First-principles data

| Compound | Case | Theory | Remark | Result |
|---|---|---|---|---|
| 4H-SiC | defect pair of a F-for-C substitution and a P-for-Si substitution, 4H polytype, charge 0, C1 symmetry, atom: the defect's P, with 3 C as neighbours | r²SCAN | - | ωE (stiffest axis, all other atoms clamped) 472 cm⁻¹; second-highest vibrational wavenumber from the single-atom partial Hessian (all other atoms frozen) 423 cm⁻¹; Einstein-oscillator wavenumber ν̃_E for one atom vibrating along its axis of smallest force constant in an otherwise rigid lattice 362 cm⁻¹ |
| the gas-phase dissociation GaMe3(AsH3)⁻ → GaMe2(AsH3) + CH3⁻ | - | ωB97M-V//ωB97X-D3(BJ) | not checked against measurements; the ion is at best metastable; a dipole-bound anion wouldn't show in this basis | E_diss at 0 K 3.15 eV |
| α-cristobalite SiO2(101) (4.9 single silanols/nm²) | ordered monolayer of the silanetriol C7H10O3Si (O-H* + R-Si(OH)3 → O-Si(OH)2R* + H2O, R = benzyl), surface density 4.9 molecules per nm², 2 in each cell | rev-vdW-DF2 | this kind of calculation missed its lab check; such changes were mostly too negative; the silanes aren't cross-linked | work function change upon coating (vacuum level shift, no band bending) 0.00 eV |
| reduced-density amorphous InGaZnO4 (ρ = 5.53 g cm⁻³) | O atom (bonded to 1 In, 2 Ga and 1 Zn; 3.93 Å from the defect) at an O vacancy holding one H (charge -1; as H on metal; the missing O was bonded to 1 In and 2 Ga; nearest metals Ga at 1.6 Å, In at 2.3 Å, Ga at 2.6 Å, Zn at 3.5 Å and Ga at 3.5 Å) | r²SCAN | not checked against measurements; a learned potential made the glass; metals trap two of the electrons, and in HSE06 such forms are almost never as stable as charge +1; includes a lasting rearrangement of the glass; without the cell's charged background, about 0.2 eV higher per unit of positive charge; with the core hole its sign may differ | initial-state O 1s core-level binding energy shift relative to the O average in the defect-free film 0.04 eV; ΔEB(O 1s, initial state) with respect to the same site in the defect-free cell -0.36 eV |
| wurtzite AlN alloyed with Mg and Ti at 12.5% and 12.5% of the cation sites, respectively | zero external stress, random alloy modelled by one Al36Mg6Ti6N48 SQS | PBEsol | the same calculation in HSE06 missed its lab check | calculated band-gap energy (counting any defect levels) 1.5 eV |
| aqueous equilibrium [SbCl(OH)2] + Cl⁻ + H⁺ ⇌ [SbCl2(OH)(H2O)] | - | r²SCAN-D4/SMD//B3LYP-D4 with no outer waters and a literature proton hydration energy | not checked against measurements, and ωB97M-V/SMD's mean absolute error on binding constants is 8.1 log units | log K at 25 °C 7.8 |
| H/Si(100)-(2×1) at one H per dimer atom | reaction SiH4 → SiH3* + H* (opening one of the surface's Si-Si bonds), lateral cell area: 1.18 nm² | rev-vdW-DF2//r²SCAN+rVV10 | not checked against measurements | reaction energy from the separated reactants to the adsorbed products -0.21 eV |
| (001) facet of CuCl2 | reaction CuH* + Cl* + H2(g) → CuH2* + HCl(g) at a top Cu atom (originally bonded to 4 Cl), lateral cell area of 1.67 nm² | RPBE//r²SCAN+rVV10 | not checked against measurements; a lower magnetic state may exist; a state may be metastable; an electron also moves, which the equation doesn't show; electrons also move or pair; includes a rearrangement of the surface; its electronic state is in doubt | energy change on ligand uptake -0.30 eV |
| oxygen interstitial defect in a-Ga-Zn-O, Ga/Zn = 1/5 | at a site where it rests at charge 0 as a peroxide ion, with O bonded to Ga at 1.93 Å, Zn at 2.03 Å, Zn at 2.18 Å, and O bonded to Zn at 2.07 Å, Ga at 2.25 Å, Fermi level at the conduction band minimum, against ½O2 | DD-PBE0 | a learned potential made the glass; not checked against measurements, and a related check on crystals missed; a single hole may be bound too weakly; one site in one model | E^f (q = -1) -0.44 eV |
| amorphous 1:1:4 indium-gallium-zinc oxide | Zn atom (bonded to 4 O; 2.32 Å from the defect) at interstitial H (charge +1; as a hydroxyl; nearest metals Zn at 2.3 Å, Zn at 2.4 Å, Zn at 2.4 Å, Zn at 2.6 Å and Zn at 2.7 Å) | r²SCAN | not checked against measurements; a learned potential made the glass; includes a lasting rearrangement of the glass; without the cell's charged background, about 0.2 eV higher per unit of positive charge; with the core hole its sign may differ | initial-state Zn 1s core-level binding energy shift relative to the Zn average in the defect-free film -0.09 eV; ΔEB(Zn 1s, initial state) with respect to the same site in the defect-free cell 0.08 eV |
| an isolated pair of neutral Zr and Ru atoms | lowest electronic state found, relative to the separate atoms | scalar-relativistic MP2 | not checked against measurements | E_int at R = 1.1 Å 102.5 eV |
| gaseous AlH2(tBu) | name: (tert-butyl)dihydridoaluminium | ωB97M-V//ωB97X-D3(BJ) | - | Al(3p) character of the attached electron's orbital at the anion's equilibrium geometry 76 %; Al(3s) character of the attached electron's orbital at the anion's equilibrium geometry 11 %; H(1s) character of the attached electron's orbital at the anion's equilibrium geometry 6 %; root-mean-square radius of the excess electron's orbital at the optimized anion geometry 2.3 Å |
| single gas-phase pair of neutral Si and Hf atoms | most stable electronic state found | scalar-relativistic r²SCAN | - | energy of the next electron configuration found above the lowest at 1.1 Å separation 0.35 eV; energy of the next electron configuration found above the lowest at 1.2 Å separation 0.23 eV; energy of the next electron configuration found above the lowest at 1.3 Å separation 0.08 eV; energy of the next electron configuration found above the lowest at 1.4 Å separation 0.11 eV; energy of the next electron configuration found above the lowest at 1.5 Å separation 0.22 eV; energy of the next electron configuration found above the lowest at 1.6 Å separation 0.01 eV |
| process H2O + GeH(OH)(GeH3)2 → H2 + Ge(OH)2(GeH3)2 in the aqueous phase | undissociated solutes at 1 mol L⁻¹ in pure water, no explicit solvent molecules | PBE0-D3(BJ)/SMD//B3LYP-D4 | checked against only a few measurements | Gibbs free energy of reaction at 25 °C -11.7 kJ mol⁻¹ |
| clean W(110) surface | SiH3(NSi2H6) adsorbed, lateral cell area: 1.13 nm² | transition-state theory on optB88-vdW//r²SCAN+rVV10 | not checked against measurements | kB T² d ln k_des/dT for molecular desorption at 250 °C 5.49 eV; log10 k_des (k_des in s⁻¹) for desorption of the intact molecule at 150 °C -43.9; log10 k_des (k_des in s⁻¹) for desorption of the intact molecule at 250 °C -31.4; log10 k_des (k_des in s⁻¹) for desorption of the intact molecule at 350 °C -22.9; log10 k_des (k_des in s⁻¹) for desorption of the intact molecule at 450 °C -16.8 |
| gaseous BaF2 | name: barium difluoride | binary-encounter-Bethe (BEB) theory on Hartree-Fock orbitals with an ωB97M-V threshold | not checked against measurements; too low, as an outer core shell is left out | Maxwellian EII rate coefficient at kT_e = 2 eV 1.2e-16 m³/s; Maxwellian EII rate coefficient at kT_e = 3 eV 1.1e-15 m³/s; Maxwellian EII rate coefficient at kT_e = 5 eV 7.3e-15 m³/s; Maxwellian EII rate coefficient at kT_e = 10 eV 3.9e-14 m³/s |
| the reaction SiH2SiH2* → 2 SiH2* on Mo/Si-terminated tetragonal MoSi2(110) | - | rev-vdW-DF2 | - | breaking Si–Si bond length in the transition state 3.24 Å; magnitude of the TS imaginary frequency with the slab atoms held fixed 113 cm⁻¹; transition-state net Bader charge of the adsorbate -0.53 e; change in forward activation energy on including zero-point energy -0.04 eV |
| substrate-free ZrO2 film 8 cation layers thick, cut parallel to the (111) plane of the monoclinic P21/c crystal | surface oxygen replaced by fluorine (2 F per O), 4 O exchanged per side per 49 Å² | PBEsol on r²SCAN+rVV10 geometries | not checked against measurements | surface energy (mean of both faces, relative to the crystal and free HF and H2O at 0 K) -0.7 J m⁻²; E_form referenced to monoclinic P21/c bulk and free molecular HF and H2O at 0 K -143.6 meV per cation; substitution energy per O replaced with 2 F, relative to the clean slab, with HF as reactant and H2O as by-product (negative if exothermic) -1.563 eV; abs(E_vac(top face) − E_vac(bottom face)) 0.00 eV |
| CH/θ-CuAl2(001) (Al-terminated) | - | r²SCAN+rVV10//rev-vdW-DF2 | the same calculation in rev-vdW-DF2 missed its lab check | E_form using CH4 gas and H2 gas as references 0.80 eV |
| MgO (magnesium oxide) | N-for-O substitution, defect conc. 1E20/cm3, q = +1, 2 unpaired e⁻, excl. free-carrier scattering | HSE06 (partly with r²SCAN force constants) + T-matrix and Boltzmann transport | the same calculation in r2SCAN missed its lab check on dopants that give free carriers; the defect's scattering is probably a little low; leaves out scattering by the defect's spin or reorientation | lattice thermal conductivity (T = 300 K, boundary mean free path Λb = 20 nm) 16.7 W/mK; lattice thermal conductivity (T = 300 K, boundary mean free path Λb = 100 nm) 25.6 W/mK; lattice thermal conductivity (T = 300 K, boundary mean free path Λb = 1000 nm) 33.9 W/mK |
| gas-phase reaction MoOCl4 + cyclo[OSiH2OSiH2OSiH2OSiH2] → MoO(OSiH2OSiH2OSiH2OSiH2Cl)Cl3 | second reactant: a molecular model of a siloxane ring of four Si; surface modeled: silica | transition-state theory with Eckart tunneling on r²SCAN-D4//ωB97X-D3(BJ) | not checked against measurements | decadic logarithm of the reaction rate constant in cm³ per molecule per second at 100 °C in the high-pressure limit -25.8; decadic logarithm of the reaction rate constant in cm³ per molecule per second at 200 °C in the high-pressure limit -23.7; decadic logarithm of the reaction rate constant in cm³ per molecule per second at 300 °C in the high-pressure limit -22.3; decadic logarithm of the reaction rate constant in cm³ per molecule per second at 400 °C in the high-pressure limit -21.3 |
| β-Si3N4(0001) with 6.0 NH2 and 6.0 NH per nm², after replacing 0.7 NH2 per nm² by Cl | reaction NH2(surface) + 1/2 Cl2(g) → Cl(surface) + 1/2 N2(g) + H2(g), 1.50 nm² cell | r²SCAN+rVV10 | not checked against measurements | mean energy change of the reaction on going from zero to this coverage -0.42 eV |
| tetragonal P42/nmc ZrO2 with Y and Ta substituting 6.25% and 6.25% of the cations, respectively | in-plane lattice fixed to the polar phase's (001) plane at -2% biaxial strain, most stable orientation of this phase, one Zr28Y2Ta2O64 special quasirandom structure | r²SCAN | not checked against measurements | average high-frequency dielectric constant ε∞ 5.03 |
| amorphous In-Zn-O with In:Zn = 2:1 | O atom (bonded to 2 In and 2 Zn at 2.01 to 2.32 Å), pristine, quenched model 1 | LAK on r²SCAN geometries | such values missed their lab check; a learned potential made the glass | nuclear quadrupole coupling constant C_Q of ¹⁷O 2.51 MHz |
| Hf0.5Zr0.5O2:(In,Ta) in the polar Pca2₁ phase, on 3.12% and 3.12% of cation sites respectively | σ = 0, Hf15Zr15InTaO64 SQS (one configuration), lowest path found for P reversal of 32 f.u., no constraint on the path | PBEsol | not checked against measurements | energy barrier to polarisation reversal, ΔEb 53.5 meV per formula unit |
| the reaction SiCl3N(CH3)2* → SiCl2N(CH3)2* + Cl* on Ni-terminated δ-Ni2Si(100) (axes b < a < c) | - | harmonic transition-state theory on rev-vdW-DF2 | this method missed its lab check on barriers | base-10 logarithm of the forward reaction rate constant in s⁻¹ at 200 °C 8.9; base-10 logarithm of the forward reaction rate constant in s⁻¹ at 300 °C 9.5; base-10 logarithm of the forward reaction rate constant in s⁻¹ at 400 °C 9.9; base-10 logarithm of the per-site reverse rate constant in s⁻¹ at 300 °C and unit coverages 0.2; log10 of the fraction of gas-phase collisions with the surface that lead to reaction at 300 °C 0.0 |
| single gas-phase pair of neutral Ne and Mn atoms | lowest-energy electronic solution found, head-on encounter, energy as ECM | scalar-relativistic CCSD(T) | not checked against measurements | distance of closest approach r0 at E = 1000 eV 0.4031 Å; distance of closest approach r0 at E = 3000 eV 0.2541 Å |
| E-phase NiTiSi | at the r2SCAN equilibrium geometry, lattice constants ordered b < a < c | LAK | - | G/A (ballistic) across (001) 0.0585 ×10¹⁵ S/m²; G/A (ballistic) across (100) 0.0565 ×10¹⁵ S/m²; G/A (ballistic) across (010) 0.0801 ×10¹⁵ S/m²; G/A (ballistic) across (110) 0.0764 ×10¹⁵ S/m²; G/A (ballistic) across (101) 0.0574 ×10¹⁵ S/m²; G/A (ballistic) across (011) 0.0769 ×10¹⁵ S/m² |
| aqueous-phase [MoF2(OH)3(H2O)]− | distorted octahedral, triplet | B3LYP-D4/C-PCM with no outer waters | - | length of the Mo–F bond 2.026 Å; shortest bond distance r(Mo–OH) 1.928 Å; maximum Mo–OH bond distance 1.970 Å; molybdenum–water bond length 2.335 Å |
| NF3 adsorbed on hydroxylated rutile SnO2(110), with 4.7 terminal OH and 4.7 bridging OH per nm² | coverage 0.78 per nm², intact | RPBE-D3//r²SCAN+rVV10 | not checked against measurements; depends on the slab's thickness | adsorption energy (negative if bound) -0.13 eV |
| WSe2-MoSe2-WSe2 sandwich structure with AbA-CaC-AbA stacking order | atomic planes listed from the bottom, A/B/C for anions, layers strained to share one in-plane unit cell | HSE06 on r²SCAN+rVV10 geometries | not checked against measurements | layer 2 character of the conduction-band minimum (bottom layer = 1) 100 %; layer 3 character of the conduction-band minimum (bottom layer = 1) 0.00 % |
| anatase TiO2(001) bearing 4.7 terminal OH groups per nm², after uptake of 3.1 HCl per nm² | reaction HCl(g) → HCl(surface, split or whole), lateral cell area of 1.28 nm² | RPBE//r²SCAN+rVV10 | not checked against measurements | mean energy change of the reaction on going from zero to this coverage -0.32 eV; average ΔE of reaction over the coverage range from 1.6 per nm² to the present coverage -0.31 eV |